DFT results

Q: What does RPBE on rescaled rev-vdW-DF2 geometries give for Cl substituting for one Ru atom at a depth of 0.7 Å in Ru(10-10) (Cl relaxes off the site) (remark: the same calculation in rev-vdW-DF2 missed its lab check on pure metals)?
A: The substitution energy ΔE_sub (Cl source: HCl gas minus 0.5 H2, Ru sink: solid Ru) is 0.25 eV and the energy of segregation from the corresponding site 4.6 Å deep to this site (negative if favorable) is -4.66 eV.

Task: estimate the PBE0-D3(BJ)//ωB97X-D3(BJ) result for gaseous Ru(PH3) (name: (phosphine)ruthenium) (remark: not checked against measurements; a species has a lower, rearranged form; a ground state's spin is unsure).
Answer: electron affinity (adiabatic) 0.69 eV

Q: What does scalar-relativistic CCSD(T) give for an isolated neutral Xe–W atom pair (lowest electronic state found, head-on collision, by centre-of-mass energy) (remark: not checked against measurements; lacks spin-orbit coupling, which matters here; less sure, as one determinant describes the pair poorly)?
A: The internuclear separation at closest approach for E = 3 eV is 2.190 Å.

Task: estimate the PBEsol ΔSCF on r2SCAN+rVV10 geometries result for a Hf atom (in C2H8HfInO3; bonded to 3 O, and to 2 O of the surface) of the adsorbed product of the step Hf-O-H* + InMe3 → Hf-O-InMe2* + CH4 (earlier: HfCl4 binds at O-H and loses Cl as HCl, then H2O replaces the grafted group's Cl with OH, releasing HCl (three times)) on α-cristobalite SiO2(101) with 4.9 single silanols per nm² (coverage 0.61 per nm²) (remark: its lab check passed, but had no case like this; its calibration, in a metal, may not carry over; the product may have lower forms; less sure for a transition metal in a compound).
Answer: Hf 4f7/2 core-level binding energy (CLBE, from the surface's pre-adsorption vacuum level, aligned to one measured peak) 22.12 eV

Task: estimate the r2SCAN + a Boltzmann size-effect model result for GaCu2Sr (R-3m) ((10-10) top surface, current along [-12-10], single crystal with fully diffuse surfaces) (remark: not checked against measurements; its bulk resistivity comes from a calculation that missed its lab check).
Answer: thin-film resistivity at 295 K and 5 nm thickness 21.0 micro-ohm cm, thin-film resistivity at 295 K and 10 nm thickness 15.5 micro-ohm cm and thin-film resistivity at 295 K and 20 nm thickness 12.6 micro-ohm cm

Task: estimate the r2SCAN meta-GGA result for tetragonal (P42/nmc) Hf0.5Zr0.5O2 with Mg on 3.12% of the cation sites and compensating vacancies on 1.56% of the O sites (clamped to the polar phase's (111) plane at -1% biaxial strain, in its own lowest orientation, one quasi-random Zr16Hf15MgO63 cell) (remark: the same calculation in r2SCAN+rVV10 missed its lab check; the tetragonal cell is distorted, and is tetragonal only on average).
Answer: energy difference from the polar Pca2_1 film, E − E_film(Pca2_1) 33.9 meV per formula unit

Q: What does CCSD(T)//ωB97X-D3(BJ) give for the gas-phase dissociative ionization e⁻ + SnMeBr → SnBr + CH3⁺ + 2 e⁻ (remark: not checked against measurements)?
A: The reaction threshold energy from thermochemistry at 0 K is 12.15 eV.

Task: estimate the r2SCAN + transition-state theory with a kT/h prefactor result for near-interface V_O for SiO2 on the polar c-plane faces of 4H-SiC (3.1 Å into the amorphous SiO2 from interface 1, the Si face, (0001), of 4H-SiC against SiO2, total charge 0, reaction: Si-Si + H2 → Si-H + H-Si) (remark: one path at one site in one model; not checked against measurements).
Answer: log10(kf/s⁻¹) with zero-point energy correction at 125 °C -7.3, log10(kf/s⁻¹) with zero-point energy correction at 400 °C 1.2, decadic logarithm of the ZPVE-corrected rate constant of the reverse reaction in s⁻¹ at 125 °C -17.0 and decadic logarithm of the ZPVE-corrected rate constant of the reverse reaction in s⁻¹ at 400 °C -4.5

Task: estimate the transition-state theory on ωB97M-V//r2SCAN+rVV10 result for the reaction O-H* + HBpin → O-B(pin)* + H2 (HBpin = pinacolborane) on a-Al2O3 with a surface OH coverage of 7.2 per nm² (1.11 nm² cell, gas at 10 Pa) (remark: r2SCAN+rVV10 missed its lab check on sticking probabilities; a higher saddle may lie on the way; one patch of a glass that a learned potential made; other bonds change too; the slab has a lower form).
Answer: base-10 logarithm of the reverse rate coefficient in s⁻¹ at 250 °C -4.4 and log10 of the reactive uptake coefficient at 250 °C -2.9

Task: estimate the scalar-relativistic CCSD(T) result for an isolated neutral N–Si atom pair (lowest electronic state found, classical scattering by the repulsive part of the potential, by centre-of-mass energy) (remark: not checked against measurements).
Answer: σMT(E = 100 eV) 1.97 Å², σMT(E = 300 eV) 0.982 Å² and σMT(E = 1000 eV) 0.410 Å²

Task: estimate the HSE06 on r2SCAN geometries result for the nearest metal to an H on metal at an O vacancy holding one H (charge -1; with two electrons trapped on metals) in InGaZnO4 (amorphous) (remark: such values missed their lab check; a learned potential made the glass; some sites may ionize in a larger cell; some sites include a lasting rearrangement of the glass; most sites are probably less stable than at charge +1).
Answer: magnitude of the ⁶⁷Zn quadrupole coupling constant C_Q, averaged over 15 sites where the metal is Zn 21.4 MHz, smallest absolute ⁶⁷Zn quadrupole coupling constant C_Q among 15 sites occupied by Zn 13.3 MHz, greatest magnitude of C_Q = e²qQ/h for ⁶⁷Zn among 15 sites where the species is Zn 31.8 MHz, standard deviation (1σ) of the magnitude of the ⁶⁷Zn quadrupolar coupling constant C_Q over 15 Zn sites 4.9 MHz, size of the quadrupole coupling C_Q of ⁶⁷Zn (mean over the 12 sites where it's bonded to 3 O and 1 H) 21.3 MHz and size of the quadrupole coupling C_Q of ⁶⁷Zn (mean over the 3 sites where it's bonded to 4 O and 1 H) 21.6 MHz

Task: estimate the HISS result for N occupying the oxygen site in amorphous 5:1:6 In-Ga-Zn oxide (at an O site originally bonded to Ga at 1.84 Å, In at 2.06 Å, In at 2.16 Å) (remark: a learned potential made the glass; not checked against measurements, and a related check on crystals missed; one site in one model).
Answer: V_O filling energy per ½N2 (charge 0 vacant, -1 occupied, εF at the CBM, negative if energy is released) 0.64 eV and V_O filling energy per ½N2 (charge +2 vacant, -1 occupied, εF at the CBM, negative if energy is released) -0.83 eV